Simulation summary

We ran r²SCAN+rVV10 on RaHgTe2 (I4/mcm) and found that its theoretical density is 8.16 g/cm³, its E_hull (compound itself excluded from the hull) is 24 meV/atom and its cohesive energy Ec is 2.93 eV atom⁻¹. We ran the study of a defect (r²SCAN, against HSE06's band edges, with one trapped carrier's self-interaction removed) on the point defect Li_{Zn} in Zn8Be4Sn5Si7N24 (P1) and found that its defect formation energy at mid-gap under the most favorable growth conditions is 0.73 eV. We ran r²SCAN+rVV10 on KPtCuC4 (Cmme) and found that its mean atomic volume is 17 Å3/atom. When Ba3SrTe4 (Pm-3m) is calculated with HSE06+D3, the calculated minimum vertical gap between the valence and conduction bands is 2.22 eV, the calculated E_gap with SO coupling is 1.92 eV, the theoretical density is 5.26 g/cm³ and the E_hull (compound itself excluded from the hull) is 18 meV/atom. We ran r²SCAN+rVV10 on a (01-13)-oriented SrPbTe2 surface (P-3m1) and found that its γ_surf is 0.4 J m⁻². When YBiO3 (P4/nmm) is calculated with G₀W₀@r²SCAN (with r²SCAN's spin-orbit coupling added), the calculated min. direct gap (G0W0, incl. SOC) is 1.63 eV and the calculated difference between the direct and fundamental band gaps (G0W0+SOC) is 0.13 eV. When MgZr3Bi2 (P4/nmm) is calculated with r²SCAN+rVV10, the formation enthalpy is -0.4 eV atom⁻¹. When a (110)-oriented Li3Zn2Be2Al3S10 surface (Pna2_1) is calculated with r2SCAN, the γ_surf is 0.5 J m⁻². We ran PBEsol on a (010)-oriented Hf2NbMo2C4H surface (C2/m) and found that its electron work function is 3.7 eV. We ran r²SCAN+rVV10 on a (010)-oriented PbTiO4 surface (C2/c) and found that its electron affinity (semilocal DFT) is 6.58 eV and its E_vac − E_VBM (semilocal DFT) is 8.43 eV. When Pr13In4As10 (Immm) is calculated with r²SCAN+rVV10, the formation enthalpy is -1.5 eV atom⁻¹. When RhPtSb2 (Pnnm) is calculated with r2SCAN, the mean atomic volume is 20 Å3/atom. When a (212)-oriented Si(CN2)2 surface (P-4n2) is calculated with r2SCAN (remark: perhaps lowered by a distortion), the γ_surf is 1.3 J m⁻². We ran r2SCAN on Ti2TaRe2Ag2 (I4/mmm) and found that its mean atomic volume is 16 Å3/atom. When a (102)-oriented TbCrSi surface (Pnma) is calculated with r2SCAN, the γ_surf is 1.5 J m⁻². When Ti3GeN (Cmcm) is calculated with r2SCAN, the theoretical density is 5.72 g/cm³, the E_hull (compound itself excluded from the hull) is -36 meV/atom, the cohesive energy Ec is 5.80 eV atom⁻¹ and the DOS at the Fermi level is 0.47 per eV per atom. When Li2Mg3Ni (P-3m1) is calculated with r2SCAN, the net magnetic moment μ is 0.0 μ_B/atom. When LiZrTiTaC2S2 (R3m) is calculated with PBEsol, the mean atomic volume is 13 Å3/atom. When a (112)-oriented In2SnBi surface (P4mm) is calculated with r²SCAN+rVV10 (remark: perhaps lowered by a distortion), the γ_surf is 0.4 J m⁻². We ran r²SCAN+rVV10 on Sn2P2Se6 (R-3) and found that its theoretical density is 4.70 g/cm³, its E_hull (compound itself excluded from the hull) is 45 meV/atom and its cohesive energy Ec is 3.27 eV atom⁻¹. Experimentally, Sn2P2Se6 (P21/c) has a density of 5.056 g/cm³ (single crystal, calculated from X-ray cell). When TlY2Pa3O12 (P-3m1) is calculated with r2SCAN, the mass loss as O2 in the first decomposition step is 1.3 %. When TlBaSnTaO6 (F-43m) is calculated with a calculation of effective masses (r²SCAN on HSE06's structure, without spin-orbit coupling), the abs(Ec↑ − Ec↓) is 0.00 eV, the vertical energy gap from the conduction band edge to the next band up is 0.82 eV, the smallest separation ΔE_min to the next band for near-edge hole states is 1.14 eV, the effective hole mass mh* along the direction of smallest mass is 1.15 mₑ, the maximum eigenvalue of the hole effective-mass tensor is 1.15 mₑ and the splitting between the spin-up and spin-down valence band maxima is 0.00 eV. When CuC2N3 (Cmcm) is calculated with r²SCAN+rVV10, the formation enthalpy is 0.3 eV atom⁻¹. When MnCoAs (Pnma) is calculated with r2SCAN, the theoretical density is 7.87 g/cm³, the E_hull (compound itself excluded from the hull) is 37 meV/atom, the cohesive energy Ec is 3.90 eV atom⁻¹ and the DOS at the Fermi level is 0.25 per eV per atom. When KLiSi10O21 (P2/c) is calculated with r²SCAN+rVV10, the G-modulus is 37 GPa and the modulus of elasticity is 86 GPa. When Cs2MnSe2 (Pccm) is calculated with HSE06, the calculated band gap is 2.2 eV. We ran r2SCAN on wolframite-type ScTaO4 (P2/c) (remark: without LO-TO splitting) and found that its highest Γ-point phonon frequency is 831 1/cm. We ran HSEsol on AgPb2Nb3O10 (Cm) and found that its formation enthalpy is -2.2 eV atom⁻¹. We ran r²SCAN+rVV10 on Mn3Pd2 (P2/m) and found that its theoretical density is 8.67 g/cm³, its E_hull (compound itself excluded from the hull) is 24 meV/atom, its cohesive energy Ec is 4.27 eV atom⁻¹ and its DOS at the Fermi level is 0.25 per eV per atom. We ran r²SCAN+rVV10 on RbSiF5 (R3m) and found that its formation enthalpy is -3.4 eV atom⁻¹. We ran r2SCAN on the point defect Va_{Co}[0] in ScCoRu (P4_122) (μ_Co at the Co-rich limit) and found that its ΔEf is 1.7 eV. When Ba3Pt2Bi7 (P2/m) is calculated with r²SCAN+rVV10, the net magnetic moment μ is 0.0 μ_B/atom.